DFT results

We ran PET-OMAD-S (machine-learned potential) on ordered ZnS$_{0.5}$Se$_{0.5}$ (R3m) and found that its ΔE$_f$ is -0.7 eV atom⁻¹. We ran GFN1-xTB (tight binding) on PbGe9 (Imm2) (remark: without LO-TO splitting) and found that its ω$_{max}$(Γ) is 224 cm^-1. When delta-WN (under 10 GPa) is calculated with r2SCAN, the calculated bandgap is 0.0 eV. When ordered Ga$_{0.5}$Al$_{0.5}$N (P3m1) is calculated with GW (G₀W₀@PBE), the calculated bandgap is 4.1 eV. We ran r2SCAN on Mo$_5$Ag$_2$ (Fmmm) ((001) biaxial strain, ε$_∥$ = -2.25%, ε$_⊥$ = 0) and found that its mean nearest-neighbour distance is 2.626 Å, its minimum distance from Ag to its nearest neighbors is 2.626 Å and its longest Ag–X distance (X = first-shell neighbor) is 3.199 Å. We ran PET-MAD-S 1.6 (machine-learned potential) on ordered Sn$_{0.5}$Ge$_{0.5}$ (Fm$\bar{3}$m) and found that its average volume per atom is 24 Å³ per atom. When AgCoO$_2$ (R$\bar{3}$m) (-0.75% axial strain in the [0001] direction) is calculated with r2SCAN, the strain energy per atom is 0.749 meV per atom and the stress along the uniaxial loading direction (positive for tension) is -2.922 GPa. When ordered Sn$_{0.5}$Ge$_{0.5}$Se (Pmc2$_1$) (-2% axial strain in the [100] direction) is calculated with rev-vdW-DF2, the harmonic average of the effective mass of holes over crystal directions is 0.357 m_0, the strain energy per atom is 1.524 meV per atom and the stress along the uniaxial loading direction (positive for tension) is -0.961 GPa. When Al4PAs3 (P-4m2) is calculated with PBE+D3(BJ), the lowest optical phonon frequency at Γ (imaginary shown as negative) is 83.40 cm^-1. We ran r2SCAN on an atomically thin sheet of HfW$_2$S$_3$Se$_3$ (in-plane strain: +0.5%, biaxial) and found that its strain energy per atom is 0.742 meV per atom and its avg. in-plane σ$_{2D}$ (tension > 0) is 0.725 N/m. We ran r2SCAN on Nb$_3$AsP$_2$ (C2) (ε$_{biax}$ = +1.6% in the (100) plane) (remark: doubtful: the k-mesh, or the interpolation on it, may be too coarse) and found that its minimum distance from As to its nearest neighbors is 2.588 Å. We ran PBE on In2GaAlO6 (R3) (+1.6% biaxial strain in the (0001) plane) and found that its a-axis lattice constant is 5.375 Å, its c lattice constant is 13.76 Å, its mass density is 6.110 g/cm³, its mean nearest-neighbour distance is 2.011 Å, its minimum distance from Al to its nearest neighbors is 1.968 Å and its longest Al–X distance (X = first-shell neighbor) is 1.992 Å. When demicheleite-(I) (BiSI) (Pnma) (+3% uniaxial strain along [010]) is calculated with PBE+D3(BJ), the lowest optical phonon frequency at Γ (imaginary shown as negative) is 26.63 cm^-1, the ε$_∞$ (isotropic average) is 10.59 and the direction-averaged n(0) is 3.254. When ordered Ge$_{0.5}$Si$_{0.5}$O$_2$ (F$\bar{4}$3m) (constrained to the SnSiO$_4$ lattice) is calculated with r2SCAN, the average electron effective mass is 0.38 m_0. When YSbO$_4$ (I4$_1$/amd) is calculated with r2SCAN, the mass density is 5.172 g/cm³, the mean nearest-neighbour distance is 1.946 Å, the a-axis lattice constant is 7.227 Å, the c lattice constant is 6.754 Å and the average nearest-neighbor distance at the 4-coordinate Sb site is 1.878 Å. We ran MACE-MPA-0 (machine-learned potential) on Ga2AlAs3 (Cm) and found that its ΔE$_f$ is -0.4 eV atom⁻¹.